free-standing (001) slab of polar orthorhombic (Pca21) ZrO$_2$ with 6 cation layers, polar axis c, with 1 × (O²⁻ added on the positive face and O²⁻ taken off on the negative face) per 27 Å² cell, faces named by its polarization as cut
functional: r2SCAN+rVV10
remark: not checked against measurements; the film left that phase as it relaxed, and what it became depends on the search
surface excess energy per unit area relative to the parent crystal, averaged over both sides: 1.722 J m-2
energy with respect to the bulk monoclinic (P21/c) phase: 512.9 meV per cation
vacuum level step across the film (positive-polarization side minus negative-polarization side): 0.00 eV

free-standing HfO$_2$ slab (parent phase: tetragonal P42/nmc, orientation: (001), cation layers: 6), indexed on a 3.6 × 3.6 × 5.2 Å cell, with 1 × (O replaced by 2 F) on each face per 25 Å² cell
functional: LDA on r2SCAN+rVV10 geometries
remark: not checked against measurements; the film left that phase as it relaxed, and what it became depends on the search
surface excess energy per unit area, averaged over the top and bottom surfaces and referenced to the crystal and free HF and H$_2$O at 0 K: -0.289 J m-2
total energy referenced to the monoclinic (P21/c) bulk crystal and isolated HF and H$_2$O at T = 0 K: 38.1 meV per cation